Relaxed structures from a DFT study of Sn substituting for Au at the Σ9 (221)[1-10] symmetric tilt grain boundary in fcc Au; one Sn atom per 0.51 nm² of boundary, pulled along its normal at 0 K with the lateral lattice held, 76-site bicrystal 5.8 Å across at its narrowest with boundaries 13 Å apart

They can include metastable forms, forms that only their symmetry keeps from distorting, and reference structures, such as a clean host or a free molecule. Many lattices were held, and may come from another functional. Learned potentials proposed many of the starting structures, and made any amorphous part.

A periodic cell (74 Au and 2 Sn atoms), relaxed in r2SCAN with the lattice held, which leaves a compressive stress of 0.9 GPa along z:
76
Lattice="5.8364 0 0 2.9182 8.7546 0 0 0 26.8292" pbc="T T T"
Au 2.212 2.311 0.592
Sn 5.135 2.291 0.601
Au 3.696 4.67 1.272
Au 6.587 4.67 1.275
Au 5.134 7.14 1.815
Au 8.052 7.107 1.838
Au 0.753 0.718 2.515
Au 3.679 0.72 2.51
Au 2.212 3.169 3.334
Au 5.131 3.191 3.377
Au 3.664 5.64 3.993
Au 6.587 5.639 3.994
Au 5.123 8.046 4.601
Au 8.04 8.048 4.62
Au 0.738 1.695 5.343
Au 3.657 1.696 5.34
Au 2.192 4.142 6.042
Au 5.109 4.154 6.07
Au 3.646 6.567 6.711
Au 6.567 6.565 6.709
Au 2.186 0.223 7.35
Au 5.102 0.234 7.377
Au 3.638 2.681 8.08
Au 6.556 2.681 8.076
Au 2.172 5.085 8.799
Au 5.089 5.086 8.818
Au 3.624 7.493 9.426
Au 6.548 7.493 9.427
Au 2.163 1.187 10.042
Au 5.081 1.209 10.086
Au 3.613 3.659 10.91
Au 6.54 3.66 10.904
Au 2.158 6.027 11.581
Au 5.076 5.993 11.603
Au 3.623 8.463 12.147
Au 6.514 8.464 12.148
Sn 2.157 2.089 12.818
Au 5.081 2.068 12.827
Au 3.627 6.46 14.03
Au 6.554 6.456 14.028
Au 2.168 4.089 14.725
Au 5.085 4.098 14.699
Au 0.698 1.643 15.295
Au 3.637 1.648 15.297
Au 5.089 8.038 15.924
Au 8.004 8.032 15.925
Au 3.633 5.601 16.751
Au 6.55 5.601 16.751
Au 2.177 3.142 17.444
Au 5.096 3.146 17.418
Au 0.722 0.71 18.035
Au 3.638 0.709 18.036
Au 5.102 7.061 18.753
Au 8.02 7.061 18.753
Au 3.645 4.623 19.467
Au 6.561 4.622 19.467
Au 2.188 2.189 20.136
Au 5.104 2.19 20.111
Au 3.649 8.512 20.78
Au 6.564 8.512 20.781
Au 2.189 6.074 21.494
Au 5.108 6.074 21.496
Au 3.653 3.671 22.211
Au 6.57 3.67 22.211
Au 2.197 1.234 22.83
Au 5.116 1.238 22.804
Au 3.659 7.533 23.497
Au 6.577 7.534 23.497
Au 2.205 5.102 24.321
Au 5.121 5.096 24.324
Au 3.655 2.73 24.949
Au 6.595 2.735 24.952
Au 5.124 0.289 25.524
Au 2.207 0.28 25.55
Au 3.656 6.676 26.22
Au 6.583 6.671 26.218

A periodic cell (74 Au and 2 Sn atoms), relaxed in r2SCAN with the lattice held, which leaves a tensile stress of 3.4 GPa along z:
76
Lattice="5.8364 0 0 2.9182 8.7546 0 0 0 27.634" pbc="T T T"
Sn 5.129 2.247 0.604
Au 2.205 2.288 0.577
Au 3.694 4.654 1.352
Au 6.578 4.657 1.353
Au 5.132 7.125 1.871
Au 8.052 7.089 1.9
Au 0.753 0.714 2.609
Au 3.678 0.715 2.604
Au 2.21 3.146 3.426
Au 5.127 3.173 3.502
Au 3.659 5.624 4.137
Au 6.584 5.623 4.135
Au 5.122 8.039 4.74
Au 8.039 8.039 4.764
Au 0.739 1.69 5.51
Au 3.654 1.69 5.506
Au 2.193 4.133 6.224
Au 5.11 4.148 6.257
Au 3.646 6.567 6.912
Au 6.57 6.564 6.909
Au 2.187 0.229 7.564
Au 5.104 0.244 7.598
Au 3.643 2.687 8.317
Au 6.558 2.687 8.312
Au 2.177 5.092 9.058
Au 5.093 5.093 9.081
Au 3.631 7.506 9.686
Au 6.556 7.507 9.685
Au 2.169 1.202 10.319
Au 5.087 1.229 10.396
Au 3.617 3.66 11.217
Au 6.542 3.661 11.213
Au 2.161 6.04 11.922
Au 5.081 6.004 11.949
Au 3.635 8.471 12.468
Au 6.519 8.474 12.47
Sn 2.166 2.126 13.215
Au 5.09 2.084 13.242
Au 3.636 6.479 14.433
Au 6.559 6.476 14.429
Au 2.174 4.098 15.217
Au 5.093 4.104 15.188
Au 0.704 1.659 15.785
Au 3.644 1.663 15.788
Au 5.094 8.041 16.413
Au 8.009 8.033 16.408
Au 3.64 5.621 17.251
Au 6.554 5.623 17.25
Au 2.183 3.157 17.994
Au 5.101 3.162 17.975
Au 0.725 0.713 18.585
Au 3.643 0.71 18.585
Au 5.104 7.06 19.32
Au 8.024 7.059 19.314
Au 3.644 4.629 20.056
Au 6.564 4.629 20.055
Au 2.187 2.188 20.738
Au 5.104 2.183 20.716
Au 3.646 8.497 21.398
Au 6.566 8.497 21.398
Au 2.186 6.066 22.139
Au 5.106 6.066 22.133
Au 3.649 3.66 22.868
Au 6.566 3.659 22.869
Au 2.19 1.208 23.479
Au 5.109 1.213 23.459
Au 3.655 7.502 24.203
Au 6.569 7.503 24.202
Au 2.201 5.092 25.046
Au 5.116 5.083 25.04
Au 3.648 2.705 25.664
Au 6.588 2.711 25.668
Au 5.116 0.271 26.236
Au 2.2 0.265 26.266
Au 3.651 6.65 27.024
Au 6.574 6.646 27.021

A periodic cell (74 Au and 2 Sn atoms), relaxed in r2SCAN with the lattice held, which leaves a tensile stress of 6.3 GPa along z:
76
Lattice="5.8364 0 0 2.9182 8.7546 0 0 0 28.4389" pbc="T T T"
Au 2.205 2.229 0.56
Sn 5.126 2.171 0.614
Au 3.692 4.597 1.43
Au 6.576 4.599 1.432
Au 5.133 7.069 1.923
Au 8.053 7.034 1.957
Au 0.755 0.666 2.693
Au 3.68 0.666 2.691
Au 2.213 3.088 3.523
Au 5.131 3.122 3.629
Au 3.659 5.571 4.282
Au 6.589 5.572 4.279
Au 5.124 8 4.873
Au 8.041 7.998 4.902
Au 0.747 1.662 5.672
Au 3.655 1.663 5.666
Au 2.197 4.115 6.416
Au 5.115 4.132 6.443
Au 3.651 6.568 7.114
Au 6.573 6.564 7.107
Au 2.191 0.246 7.777
Au 5.109 0.264 7.804
Au 6.56 2.716 8.548
Au 3.651 2.716 8.554
Au 2.183 5.136 9.32
Au 5.1 5.133 9.349
Au 3.635 7.561 9.941
Au 6.565 7.562 9.938
Au 2.175 1.256 10.59
Au 5.092 1.289 10.697
Au 3.622 3.711 11.53
Au 6.547 3.711 11.527
Au 2.165 6.097 12.265
Au 5.085 6.063 12.298
Au 3.642 8.531 12.787
Au 6.527 8.535 12.789
Sn 2.175 2.205 13.607
Au 5.099 2.148 13.661
Au 3.642 6.545 14.826
Au 6.563 6.541 14.824
Au 2.182 4.156 15.7
Au 5.1 4.164 15.673
Au 0.71 1.726 16.275
Au 3.652 1.734 16.285
Au 5.098 8.097 16.887
Au 8.013 8.083 16.881
Au 3.646 5.687 17.747
Au 6.557 5.688 17.746
Au 2.189 3.222 18.548
Au 5.108 3.227 18.538
Au 0.731 0.754 19.123
Au 3.648 0.752 19.125
Au 5.107 7.084 19.877
Au 8.028 7.084 19.864
Au 3.644 4.655 20.66
Au 6.566 4.655 20.658
Au 2.187 2.195 21.337
Au 5.105 2.186 21.322
Au 3.645 8.482 22
Au 6.567 8.481 21.998
Au 2.184 6.053 22.793
Au 5.105 6.052 22.781
Au 3.645 3.629 23.532
Au 6.563 3.627 23.537
Au 2.185 1.154 24.121
Au 5.105 1.159 24.111
Au 3.656 7.446 24.912
Au 6.568 7.448 24.912
Au 5.116 5.037 25.772
Au 2.201 5.051 25.778
Au 3.644 2.645 26.37
Au 6.587 2.655 26.389
Au 2.198 0.215 26.985
Au 5.116 0.223 26.958
Au 3.653 6.593 27.836
Au 6.574 6.588 27.833

A periodic cell (74 Au and 2 Sn atoms), relaxed in r2SCAN with the lattice held, which leaves a tensile stress of 7.8 GPa along z:
76
Lattice="5.8364 0 0 2.9182 8.7546 0 0 0 29.2438" pbc="T T T"
Au 2.215 2.095 0.512
Sn 5.139 1.965 0.686
Au 3.699 4.414 1.489
Au 6.592 4.42 1.492
Au 5.144 6.884 1.99
Au 8.066 6.864 2.003
Au 0.768 0.491 2.802
Au 3.688 0.488 2.811
Au 2.214 2.926 3.624
Au 5.131 2.97 3.747
Au 3.653 5.446 4.386
Au 6.59 5.447 4.384
Au 5.121 7.887 5.036
Au 8.039 7.879 5.081
Au 0.748 1.58 5.847
Au 3.648 1.58 5.841
Au 2.19 4.081 6.58
Au 5.108 4.094 6.583
Au 3.648 6.567 7.313
Au 6.56 6.561 7.308
Au 2.182 0.28 8.038
Au 5.101 0.293 8.041
Au 3.642 2.794 8.78
Au 6.543 2.794 8.774
Au 2.169 5.25 9.541
Au 5.088 5.242 9.585
Au 3.618 7.683 10.237
Au 6.555 7.684 10.236
Au 2.158 1.405 10.874
Au 5.075 1.449 10.997
Au 3.602 3.888 11.81
Au 6.521 3.884 11.82
Au 5.065 6.247 12.632
Au 2.143 6.267 12.619
Au 3.615 8.711 13.129
Au 6.509 8.717 13.133
Sn 2.151 2.412 13.937
Au 5.075 2.283 14.11
Au 3.634 6.694 15.205
Au 6.554 6.69 15.203
Au 2.177 4.288 16.132
Au 5.094 4.307 16.13
Au 0.706 1.889 16.798
Au 3.652 1.899 16.825
Au 5.096 8.234 17.337
Au 8.013 8.217 17.342
Au 3.648 5.82 18.209
Au 6.561 5.824 18.208
Au 2.197 3.364 19.102
Au 5.118 3.376 19.119
Au 3.658 0.846 19.662
Au 0.74 0.851 19.655
Au 5.118 7.13 20.409
Au 8.04 7.134 20.388
Au 3.653 4.702 21.293
Au 6.583 4.701 21.288
Au 2.202 2.197 21.933
Au 5.122 2.192 21.933
Au 3.658 8.442 22.577
Au 6.587 8.442 22.572
Au 2.198 6.007 23.477
Au 5.12 6.012 23.457
Au 3.66 3.539 24.205
Au 6.578 3.535 24.211
Au 2.202 1.008 24.747
Au 5.122 1.021 24.765
Au 3.671 7.314 25.658
Au 6.585 7.317 25.658
Au 2.216 4.919 26.525
Au 5.132 4.902 26.529
Au 3.658 2.482 27.041
Au 6.604 2.49 27.064
Au 2.214 0.073 27.737
Au 5.131 0.092 27.735
Au 3.668 6.444 28.664
Au 6.587 6.441 28.662

A periodic cell (74 Au and 2 Sn atoms), relaxed in r2SCAN with the lattice held, which leaves a tensile stress of 7.4 GPa along z:
76
Lattice="5.8364 0 0 2.9182 8.7546 0 0 0 30.0487" pbc="T T T"
Sn 5.368 1.994 0.933
Au 3.701 4.296 1.551
Au 6.615 4.516 1.646
Au 5.164 6.951 2.229
Au 2.286 6.849 2.299
Au 0.783 0.536 3.084
Au 3.725 0.509 3.166
Au 2.238 2.952 3.828
Au 5.149 2.96 3.901
Au 3.68 5.431 4.513
Au 6.603 5.439 4.516
Au 5.127 7.876 5.266
Au 8.061 7.843 5.359
Au 0.758 1.585 6.074
Au 3.659 1.581 6.082
Au 5.116 4.098 6.723
Au 2.197 4.097 6.753
Au 3.675 6.564 7.517
Au 6.552 6.553 7.497
Au 2.192 0.265 8.292
Au 5.11 0.265 8.264
Au 3.649 2.784 8.934
Au 6.55 2.778 8.943
Au 2.167 5.277 9.655
Au 5.1 5.244 9.75
Au 3.625 7.682 10.5
Au 6.548 7.691 10.501
Au 2.16 1.407 11.115
Au 5.071 1.418 11.187
Au 3.583 3.859 11.85
Au 6.526 3.834 11.933
Au 2.105 6.28 12.713
Au 5.063 6.175 12.782
Au 3.616 8.612 13.369
Au 3.612 0.083 13.463
Sn 1.942 2.382 14.085
Au 5.326 1.43 15.334
Au 3.641 6.349 15.303
Au 6.529 6.377 15.287
Au 2.204 4.098 16.392
Au 5.109 4.197 16.608
Au 7.97 8.055 17.219
Au 3.685 1.903 17.639
Au 0.747 1.989 17.775
Au 5.106 8.328 18.212
Au 3.61 5.897 18.484
Au 6.587 5.88 18.512
Au 2.224 3.536 19.735
Au 5.118 3.626 19.779
Au 0.745 0.89 20.399
Au 3.669 0.921 20.364
Au 8.034 7.096 20.788
Au 5.116 7.016 20.858
Au 3.638 4.779 22.02
Au 6.592 4.787 22.013
Au 5.112 2.189 22.498
Au 2.198 2.21 22.592
Au 6.59 8.366 23.045
Au 3.638 8.363 23.051
Au 5.108 6.132 24.21
Au 2.193 6.061 24.276
Au 3.64 3.492 24.717
Au 6.565 3.519 24.678
Au 2.194 0.757 25.29
Au 5.088 0.851 25.328
Au 6.617 7.247 26.585
Au 3.641 7.258 26.566
Au 5.127 4.815 26.871
Au 6.566 2.389 27.29
Au 3.63 2.474 27.425
Au 2.246 5.07 27.834
Au 2.203 0.186 28.466
Au 5.109 0.281 28.677
Au 1.99 2.94 29.733
Au 3.699 6.746 29.767
Au 6.586 6.776 29.756

A periodic cell (74 Au and 2 Sn atoms), relaxed in r2SCAN with the lattice held, which leaves a tensile stress of 6.6 GPa along z:
76
Lattice="5.8364 0 0 2.9182 8.7546 0 0 0 31.6584" pbc="T T T"
Au 6.812 6.7 0.374
Au 3.884 7.041 0.504
Au 3.415 2.833 1.584
Au 7.017 4.571 2.154
Au 5.332 7.003 2.856
Au 2.418 7.064 2.896
Au 3.813 0.705 3.612
Au 0.888 0.624 3.731
Au 5.234 3.123 3.884
Au 2.318 3.035 4.272
Au 6.678 5.446 4.929
Au 3.78 5.45 4.954
Au 5.206 7.887 5.758
Au 8.086 7.928 5.781
Au 0.768 1.664 6.496
Au 3.696 1.669 6.481
Au 2.232 4.114 7.16
Au 5.143 4.125 7.152
Au 6.576 6.547 7.899
Au 3.656 6.588 7.922
Au 2.173 0.255 8.67
Au 5.084 0.266 8.661
Au 3.62 2.711 9.338
Au 6.549 2.714 9.326
Au 2.146 5.205 10.039
Au 5.026 5.246 10.062
Au 3.553 7.687 10.892
Au 6.451 7.683 10.865
Au 4.992 1.343 11.55
Au 2.077 1.255 11.939
Au 6.423 3.754 12.089
Au 3.498 3.673 12.208
Au 7.812 6.069 12.922
Au 4.898 6.129 12.963
Au 3.211 8.56 13.668
Au 3.896 1.545 14.236
Au 6.347 6.082 15.313
Au 3.418 6.425 15.444
Au 5.765 0.83 16.269
Sn 2.428 2.146 16.468
Au 2.325 4.711 17.41
Au 7.373 7.414 17.552
Au 4.967 5.787 17.681
Au 4.002 1.201 18.67
Au 1.036 1.267 18.792
Au 5.418 7.726 19.666
Au 6.773 5.262 19.913
Au 3.791 5.368 20.169
Au 5.268 2.905 20.654
Au 2.363 2.955 20.74
Au 0.838 0.579 21.605
Au 3.774 0.614 21.637
Au 8.051 6.926 22.171
Au 5.134 6.98 22.384
Au 6.579 4.541 22.9
Au 3.635 4.557 22.97
Au 5.126 2.169 23.676
Au 2.185 2.201 23.801
Au 6.594 8.569 24.506
Au 3.65 8.585 24.578
Au 5.095 6.145 25.089
Au 2.178 6.2 25.305
Au 3.534 3.756 25.839
Au 6.471 3.792 25.873
Au 4.946 1.418 26.74
Au 2.041 1.467 26.823
Au 6.435 7.757 27.305
Au 3.453 7.865 27.567
Au 4.809 5.401 27.807
Au 6.273 3.107 28.686
Au 3.308 3.173 28.807
Au 5.265 7.337 29.794
Au 2.852 5.718 29.92
Au 7.902 8.421 30.07
Sn 4.882 2.231 31.01
Au 1.545 3.548 31.209

A periodic cell (74 Au and 2 Sn atoms), relaxed in r2SCAN with the lattice held, which leaves a tensile stress of 8.1 GPa along z:
76
Lattice="5.8364 0 0 2.9182 8.7546 0 0 0 29.6462" pbc="T T T"
Au 2.186 2.284 0.181
Sn 5.139 1.88 0.808
Au 3.698 4.333 1.499
Au 6.602 4.355 1.519
Au 5.15 6.818 2.017
Au 8.077 6.797 2.02
Au 0.78 0.4 2.929
Au 3.703 0.394 2.943
Au 2.225 2.844 3.695
Au 5.141 2.874 3.807
Au 3.66 5.375 4.394
Au 6.599 5.378 4.399
Au 5.13 7.817 5.136
Au 8.05 7.793 5.215
Au 0.756 1.532 5.959
Au 3.651 1.533 5.955
Au 2.195 4.075 6.643
Au 5.113 4.076 6.619
Au 3.669 6.569 7.413
Au 6.553 6.56 7.4
Au 2.191 0.295 8.201
Au 5.108 0.296 8.177
Au 3.655 2.837 8.863
Au 6.549 2.837 8.859
Au 2.174 5.336 9.596
Au 5.094 5.311 9.676
Au 3.624 7.75 10.421
Au 6.564 7.751 10.425
Au 2.164 1.5 11.012
Au 5.081 1.532 11.125
Au 3.601 3.985 11.869
Au 6.525 3.979 11.885
Au 2.147 6.337 12.797
Au 5.074 6.315 12.798
Au 0.707 0.025 13.298
Au 3.611 0.048 13.318
Sn 2.167 2.501 14.007
Au 5.122 2.09 14.646
Au 3.639 6.692 15.384
Au 6.553 6.694 15.385
Au 2.182 4.269 16.292
Au 5.097 4.319 16.391
Au 0.718 1.933 17.215
Au 3.645 1.931 17.203
Au 5.098 8.226 17.559
Au 8.014 8.214 17.567
Au 3.637 5.83 18.425
Au 6.566 5.831 18.428
Au 2.193 3.406 19.412
Au 5.11 3.435 19.448
Au 0.745 0.852 19.962
Au 3.66 0.851 19.96
Au 8.035 7.121 20.629
Au 5.115 7.11 20.66
Au 3.638 4.723 21.634
Au 6.576 4.722 21.631
Au 2.193 2.208 22.241
Au 5.112 2.204 22.231
Au 3.644 8.436 22.826
Au 6.581 8.438 22.822
Au 2.187 6.036 23.827
Au 5.107 6.047 23.798
Au 3.644 3.552 24.511
Au 6.559 3.552 24.508
Au 2.192 0.959 25.015
Au 5.108 0.989 25.049
Au 3.654 7.317 26.033
Au 6.584 7.316 26.036
Au 2.21 4.928 26.891
Au 5.126 4.916 26.899
Au 6.59 2.453 27.249
Au 3.662 2.455 27.265
Au 2.209 0.064 28.073
Au 5.125 0.115 28.17
Au 3.669 6.442 29.075
Au 6.583 6.441 29.075

A periodic cell (74 Au and 2 Sn atoms), relaxed in PBEsol with the lattice held, which leaves a compressive stress of 1.1 GPa along z:
76
Lattice="5.7728 0 0 2.8864 8.6592 0 0 0 26.5369" pbc="T T T"
Sn 5.074 2.248 0.586
Au 2.183 2.269 0.584
Au 3.647 4.608 1.254
Au 6.516 4.61 1.256
Au 7.961 7.041 1.806
Au 5.074 7.05 1.798
Au 0.746 0.708 2.505
Au 3.628 0.709 2.5
Au 2.186 3.129 3.291
Au 5.073 3.144 3.326
Au 3.621 5.577 3.932
Au 6.512 5.577 3.933
Au 5.065 7.951 4.565
Au 7.95 7.959 4.569
Au 0.729 1.676 5.287
Au 3.616 1.677 5.284
Au 2.166 4.102 5.962
Au 5.051 4.113 5.984
Au 3.602 6.498 6.632
Au 6.497 6.495 6.631
Au 2.161 0.221 7.279
Au 5.047 0.232 7.302
Au 3.596 2.656 7.979
Au 6.483 2.658 7.977
Au 2.148 5.034 8.695
Au 5.033 5.041 8.699
Au 3.586 7.415 9.33
Au 6.478 7.416 9.33
Au 2.139 1.189 9.937
Au 5.026 1.204 9.972
Au 3.583 3.624 10.763
Au 6.465 3.625 10.759
Au 5.024 5.94 11.468
Au 2.137 5.951 11.459
Au 3.58 8.382 12.006
Au 6.45 8.384 12.008
Sn 2.136 2.084 12.678
Au 5.026 2.063 12.68
Au 3.591 6.415 13.877
Au 6.482 6.412 13.875
Au 5.031 4.075 14.52
Au 2.146 4.073 14.552
Au 0.689 1.642 15.126
Au 3.599 1.647 15.128
Au 5.034 7.962 15.759
Au 7.918 7.955 15.761
Au 3.596 5.55 16.564
Au 6.479 5.55 16.563
Au 2.153 3.112 17.234
Au 5.04 3.12 17.212
Au 0.714 0.71 17.841
Au 3.599 0.709 17.842
Au 5.047 6.99 18.548
Au 7.933 6.989 18.548
Au 3.605 4.571 19.243
Au 6.491 4.571 19.243
Au 2.164 2.167 19.913
Au 5.049 2.168 19.888
Au 3.609 8.422 20.558
Au 6.495 8.422 20.558
Au 2.167 6.005 21.252
Au 5.053 6.003 21.252
Au 3.614 3.625 21.96
Au 6.499 3.625 21.959
Au 2.173 1.214 22.588
Au 5.06 1.222 22.566
Au 3.622 7.443 23.237
Au 6.505 7.444 23.236
Au 2.182 5.039 24.041
Au 5.066 5.032 24.043
Au 3.614 2.689 24.673
Au 6.524 2.693 24.674
Au 5.068 0.262 25.247
Au 2.183 0.26 25.278
Au 3.618 6.583 25.927
Au 6.509 6.58 25.925

A periodic cell (74 Au and 2 Sn atoms), relaxed in PBEsol with the lattice held, which leaves a tensile stress of 4.0 GPa along z:
76
Lattice="5.7728 0 0 2.8864 8.6592 0 0 0 27.333" pbc="T T T"
Sn 5.065 2.217 0.591
Au 2.175 2.258 0.576
Au 3.639 4.609 1.337
Au 6.506 4.611 1.338
Au 5.07 7.046 1.861
Au 7.957 7.04 1.87
Au 0.744 0.714 2.607
Au 3.622 0.715 2.603
Au 2.179 3.12 3.386
Au 5.066 3.139 3.446
Au 3.614 5.572 4.073
Au 6.506 5.572 4.073
Au 5.059 7.951 4.714
Au 7.944 7.958 4.714
Au 0.725 1.679 5.454
Au 3.61 1.68 5.451
Au 2.162 4.099 6.14
Au 5.048 4.111 6.169
Au 3.597 6.501 6.833
Au 6.494 6.499 6.831
Au 2.157 0.23 7.495
Au 5.042 0.243 7.524
Au 3.595 2.662 8.213
Au 6.48 2.662 8.209
Au 2.147 5.042 8.949
Au 5.032 5.05 8.95
Au 3.585 7.428 9.591
Au 6.477 7.428 9.591
Au 2.137 1.202 10.217
Au 5.024 1.22 10.277
Au 3.581 3.625 11.06
Au 6.459 3.626 11.056
Au 2.131 5.959 11.794
Au 5.019 5.952 11.804
Au 3.581 8.387 12.325
Au 6.447 8.39 12.325
Sn 2.137 2.123 13.072
Au 5.028 2.081 13.086
Au 3.59 6.433 14.278
Au 6.479 6.431 14.275
Au 2.143 4.083 15.049
Au 5.028 4.081 15.006
Au 0.687 1.659 15.613
Au 3.598 1.664 15.616
Au 5.031 7.965 16.248
Au 7.915 7.956 16.246
Au 3.595 5.57 17.064
Au 6.475 5.572 17.063
Au 2.153 3.127 17.78
Au 5.04 3.137 17.762
Au 0.713 0.714 18.385
Au 3.599 0.713 18.386
Au 5.045 6.993 19.113
Au 7.932 6.99 19.108
Au 3.601 4.582 19.826
Au 6.489 4.581 19.825
Au 2.161 2.172 20.51
Au 5.047 2.168 20.486
Au 3.605 8.417 21.17
Au 6.494 8.417 21.17
Au 2.162 6.008 21.888
Au 5.049 6.006 21.882
Au 3.609 3.627 22.611
Au 6.495 3.626 22.61
Au 2.168 1.203 23.233
Au 5.055 1.212 23.215
Au 3.618 7.427 23.932
Au 6.498 7.428 23.932
Au 5.062 5.034 24.75
Au 2.177 5.043 24.752
Au 3.607 2.677 25.38
Au 6.518 2.68 25.38
Au 5.062 0.258 25.947
Au 2.177 0.26 25.988
Au 3.613 6.571 26.722
Au 6.501 6.568 26.72

A periodic cell (74 Au and 2 Sn atoms), relaxed in PBEsol with the lattice held, which leaves a tensile stress of 7.5 GPa along z:
76
Lattice="5.7728 0 0 2.8864 8.6592 0 0 0 28.1291" pbc="T T T"
Sn 5.059 2.138 0.592
Au 2.168 2.196 0.559
Au 3.635 4.552 1.417
Au 6.504 4.556 1.417
Au 5.07 6.989 1.913
Au 7.959 6.985 1.928
Au 0.746 0.667 2.7
Au 3.623 0.667 2.696
Au 2.179 3.065 3.483
Au 5.065 3.088 3.567
Au 3.612 5.526 4.207
Au 6.505 5.526 4.206
Au 5.059 7.916 4.856
Au 7.944 7.921 4.853
Au 0.726 1.654 5.617
Au 3.608 1.654 5.613
Au 2.162 4.082 6.318
Au 5.049 4.094 6.348
Au 3.598 6.499 7.029
Au 6.495 6.497 7.025
Au 2.156 0.24 7.708
Au 5.043 0.253 7.737
Au 3.596 2.68 8.443
Au 6.479 2.68 8.439
Au 2.148 5.074 9.202
Au 5.034 5.079 9.199
Au 6.479 7.468 9.849
Au 3.587 7.467 9.851
Au 2.138 1.246 10.49
Au 5.024 1.268 10.573
Au 3.58 3.667 11.358
Au 6.457 3.667 11.356
Au 2.131 6.007 12.13
Au 5.019 6.004 12.143
Au 3.582 8.437 12.64
Au 6.452 8.44 12.64
Au 5.028 2.139 13.497
Sn 2.138 2.197 13.463
Au 3.593 6.49 14.671
Au 6.481 6.488 14.668
Au 2.145 4.133 15.535
Au 5.031 4.131 15.489
Au 0.689 1.716 16.105
Au 3.602 1.721 16.111
Au 5.033 8.004 16.725
Au 7.917 7.992 16.722
Au 3.596 5.62 17.562
Au 6.473 5.621 17.562
Au 2.154 3.169 18.323
Au 5.042 3.18 18.314
Au 0.712 0.738 18.922
Au 3.599 0.736 18.925
Au 5.043 7.006 19.672
Au 7.932 7.003 19.66
Au 3.597 4.594 20.413
Au 6.489 4.595 20.412
Au 2.157 2.172 21.101
Au 5.043 2.165 21.084
Au 3.599 8.4 21.773
Au 6.491 8.399 21.771
Au 2.156 5.991 22.525
Au 5.044 5.988 22.513
Au 3.603 3.599 23.262
Au 6.489 3.598 23.264
Au 2.159 1.156 23.87
Au 5.047 1.166 23.861
Au 3.614 7.373 24.622
Au 6.491 7.374 24.622
Au 2.173 5.003 25.464
Au 5.057 4.991 25.462
Au 3.601 2.614 26.075
Au 6.514 2.619 26.078
Au 5.058 0.202 26.65
Au 2.172 0.204 26.696
Au 3.61 6.506 27.518
Au 6.497 6.504 27.517

A periodic cell (74 Au and 2 Sn atoms), relaxed in PBEsol with the lattice held, which leaves a tensile stress of 9.6 GPa along z:
76
Lattice="5.7728 0 0 2.8864 8.6592 0 0 0 28.9252" pbc="T T T"
Au 2.191 2.073 0.53
Sn 5.081 1.984 0.617
Au 3.648 4.412 1.499
Au 6.525 4.415 1.499
Au 5.084 6.848 1.989
Au 7.974 6.857 1.984
Au 0.76 0.544 2.794
Au 3.637 0.543 2.794
Au 2.187 2.945 3.593
Au 5.072 2.976 3.686
Au 3.613 5.432 4.328
Au 6.509 5.435 4.324
Au 5.063 7.841 5.005
Au 7.948 7.842 5.007
Au 0.729 1.596 5.786
Au 3.608 1.598 5.783
Au 2.158 4.055 6.49
Au 5.046 4.066 6.509
Au 3.594 6.493 7.224
Au 6.49 6.49 7.223
Au 2.152 0.258 7.941
Au 5.04 0.27 7.959
Au 3.59 2.726 8.666
Au 6.469 2.728 8.662
Au 2.14 5.142 9.441
Au 5.024 5.143 9.443
Au 3.577 7.548 10.124
Au 6.474 7.551 10.121
Au 2.128 1.349 10.763
Au 5.014 1.38 10.857
Au 3.566 3.782 11.654
Au 6.443 3.782 11.655
Au 2.116 6.129 12.466
Au 5.005 6.135 12.461
Au 3.564 8.568 12.952
Au 6.441 8.572 12.952
Sn 2.121 2.341 13.831
Au 5.011 2.25 13.919
Au 3.588 6.604 15.036
Au 6.473 6.602 15.035
Au 2.141 4.249 15.992
Au 5.027 4.245 15.953
Au 0.686 1.842 16.607
Au 3.598 1.846 16.617
Au 5.029 8.098 17.173
Au 7.914 8.083 17.176
Au 3.596 5.719 18.047
Au 6.47 5.721 18.047
Au 2.155 3.264 18.859
Au 5.042 3.274 18.87
Au 0.713 0.795 19.444
Au 3.6 0.793 19.447
Au 5.044 7.036 20.219
Au 7.931 7.035 20.201
Au 3.597 4.617 21.014
Au 6.491 4.616 21.012
Au 2.159 2.166 21.688
Au 5.044 2.159 21.685
Au 3.599 8.368 22.361
Au 6.494 8.368 22.36
Au 2.159 5.949 23.174
Au 5.048 5.948 23.156
Au 3.605 3.533 23.928
Au 6.492 3.53 23.93
Au 2.162 1.05 24.503
Au 5.05 1.062 24.514
Au 3.621 7.262 25.327
Au 6.495 7.264 25.328
Au 2.179 4.9 26.2
Au 5.064 4.886 26.204
Au 3.607 2.478 26.759
Au 6.521 2.483 26.767
Au 2.179 0.078 27.421
Au 5.064 0.076 27.382
Au 3.618 6.382 28.342
Au 6.505 6.379 28.339
